Calculated properties

* polar orthorhombic (Pca21) HfO2 with Sc on 6.25% of the cation sites and compensating vacancies on 1.56% of the O sites, (001) film, +1% epitaxial strain, one Hf30Sc2O63 SQS supercell: r²SCAN+rVV10 effective coordination of Sc atoms 6.2, mean bond length at Sc sites 2.143 Å, effective coordination of Hf atoms 6.7, mean bond length at Hf sites 2.135 Å, effective coordination of O atoms 3.4, mean bond length at O sites 2.135 Å
* perovskite-type YScO3, orthorhombic Pnma crystal, free of mechanical stress: r²SCAN+rVV10 (remark: not checked against measurements) Sc-site ECoN 6, maximum displacement d_max of Sc from its ideal site 0.00 Å, maximum displacement d_max of O from its ideal site 0.77 Å
* anatase-phase TiO2 with 2 Sc substituted for Ti and 1 O atom removed in a cell of 8 formula units, lowest-energy configuration found, zero stress, space group P1: r²SCAN+rVV10 (remark: not checked against measurements; the anatase cell is probably only metastable; the anatase cell is partly reconstructed) Sc-site ECoN 6.2, maximum displacement d_max of Sc from its ideal site 0.66 Å, maximum displacement d_max of O from its ideal site 1.34 Å
* Sc,Nb-codoped polar orthorhombic ZrO2 (Pca2₁) with 12.5% Sc and 12.5% Nb on the cation sites, fully relaxed, single Zr24Sc4Nb4O64 SQS: r²SCAN+rVV10 effective coordination of Sc atoms 6.6, mean bond length at Sc sites 2.155 Å, effective coordination of Zr atoms 6.7, mean bond length at Zr sites 2.141 Å, effective coordination of Nb atoms 6.4, mean bond length at Nb sites 2.039 Å
* anatase polymorph of TiO2 doped substitutionally with 2 Sc (for Ti) and interstitially with 2 H per 8 formula units, lowest-energy configuration found, relaxed to zero stress, space group P-1: r²SCAN+rVV10 (remark: not checked against measurements) Sc-site ECoN 5.9, maximum displacement d_max of Sc from its ideal site 0.10 Å, maximum displacement d_max of O from its ideal site 0.51 Å, average distance from H to its bonded neighbors 0.977 Å, shortest H–ligand distance 0.977 Å, H-site ECoN 1
* polar orthorhombic (Pca21) Hf0.5Zr0.5O2 with Sc on 6.25% of the cation sites and compensating vacancies on 1.56% of the O sites, (001) film, +1% epitaxial strain, one Hf15Zr15Sc2O63 SQS supercell: r²SCAN+rVV10 effective coordination of Sc atoms 6.1, mean bond length at Sc sites 2.144 Å, effective coordination of Hf atoms 6.7, mean bond length at Hf sites 2.136 Å, effective coordination of Zr atoms 6.6, mean bond length at Zr sites 2.148 Å
* Sc-doped antipolar orthorhombic Pbca ZrO2 with 6.25% Sc on the cation sites and 1.56% charge-compensating O vacancies on the O sites, film constrained in plane to the (111) net of the polar phase, biaxially strained by -1%, own lowest-energy orientation, alloy modeled by one Zr30Sc2O63 SQS: r²SCAN+rVV10 effective coordination of Sc atoms 6.3, mean bond length at Sc sites 2.135 Å, effective coordination of Zr atoms 6.8, mean bond length at Zr sites 2.140 Å, effective coordination of O atoms 3.4, mean bond length at O sites 2.138 Å
* non-polar orthorhombic (Pbcn) ZrO2 with Sc on 12.5% of the cation sites and Ta on 12.5% of the cation sites, stress-free, one quasi-random Zr24Sc4Ta4O64 cell: r²SCAN+rVV10 effective coordination of Sc atoms 5.8, mean bond length at Sc sites 2.108 Å, effective coordination of Zr atoms 5.7, mean bond length at Zr sites 2.092 Å, effective coordination of Ta atoms 5.7, mean bond length at Ta sites 1.982 Å
* monoclinic (P21/c) ZrO2 with Sc on 6.25% of the cation sites and Mo on 3.12% of the cation sites, stress-free, one quasi-random Zr29Sc2MoO64 cell: r²SCAN+rVV10 effective coordination of Sc atoms 6.4, mean bond length at Sc sites 2.146 Å, effective coordination of Zr atoms 6.7, mean bond length at Zr sites 2.139 Å, effective coordination of Mo atoms 5.9, mean bond length at Mo sites 1.951 Å
* monoclinic P21/c phase of HfO2 with 6.25 cat.% Sc, a compensating O-vacancy site fraction of 1.56% and an uncompensated one of 1.56%, fully relaxed, single Hf30Sc2O62 SQS: r²SCAN+rVV10 effective coordination of Sc atoms 6.1, mean bond length at Sc sites 2.123 Å, effective coordination of Hf atoms 6.5, mean bond length at Hf sites 2.121 Å, effective coordination of O atoms 3.4, mean bond length at O sites 2.123 Å
* Hf0.5Zr0.5O2 in the tetragonal P42/nmc structure with Sc replacing 12.5% of the cations, charge-balanced by vacancies on 3.12% of the O sites, film constrained in plane to the (111) net of the polar phase, biaxially strained by 0%, own lowest-energy orientation, alloy modeled by one Hf14Zr14Sc4O62 SQS: r²SCAN+rVV10 effective coordination of Sc atoms 6.3, mean bond length at Sc sites 2.147 Å, effective coordination of Hf atoms 6.8, mean bond length at Hf sites 2.144 Å, effective coordination of Zr atoms 6.7, mean bond length at Zr sites 2.156 Å
* Sc,Cl-codoped t-ZrO2 (P42/nmc) with 3.12% Sc on the cation sublattice and 1.56% Cl on the anion sublattice, fully relaxed, single Zr31ScO63Cl SQS: r²SCAN+rVV10 effective coordination of Sc atoms 5.4, mean bond length at Sc sites 2.065 Å, effective coordination of Zr atoms 6.4, mean bond length at Zr sites 2.145 Å, effective coordination of O atoms 3.2, mean bond length at O sites 2.143 Å
* Sc-doped AlN in the planar-constrained layered hexagonal phase (50% overall cation substitution, dopants only in every other (0001) plane), supercell of Al24Sc24N48, σij = 0 for all components: r²SCAN+rVV10 effective coordination of Sc atoms 4.8, mean bond length at Sc sites 2.074 Å, effective coordination of Al atoms 4.8, mean bond length at Al sites 2.074 Å, effective coordination of N atoms 4.8, mean bond length at N sites 2.074 Å
* rock salt Al0.75Sc0.25N with Hf on 18.8% of the cation sites and compensating vacancies on 6.25% of the cation sites, stress-free, one quasi-random Al24Sc12Hf9N48 cell: r²SCAN+rVV10 effective coordination of Sc atoms 5.7, mean bond length at Sc sites 2.182 Å, effective coordination of Al atoms 5.6, mean bond length at Al sites 2.068 Å, effective coordination of Hf atoms 5.7, mean bond length at Hf sites 2.159 Å
* HfO2 in the tetragonal P42/nmc structure with Sc replacing 12.5% of the cations, charge-balanced by vacancies on 3.12% of the O sites, film constrained in plane to the (111) net of the polar phase, biaxially strained by +2%, own lowest-energy orientation, alloy modeled by one Hf28Sc4O62 SQS: r²SCAN+rVV10 (remark: the tetragonal cell is distorted, and is tetragonal only on average) effective coordination of Sc atoms 5.9, mean bond length at Sc sites 2.139 Å, effective coordination of Hf atoms 6.6, mean bond length at Hf sites 2.132 Å, effective coordination of O atoms 3.4, mean bond length at O sites 2.136 Å
* zinc blende Al0.67Sc0.33N with Hf on 18.8% of the cation sites and compensating vacancies on 6.25% of the cation sites, stress-free, one quasi-random Al20Sc16Hf9N48 cell: r²SCAN+rVV10 effective coordination of Sc atoms 3.9, mean bond length at Sc sites 2.084 Å, effective coordination of Al atoms 4.0, mean bond length at Al sites 1.915 Å, effective coordination of Hf atoms 4.1, mean bond length at Hf sites 2.061 Å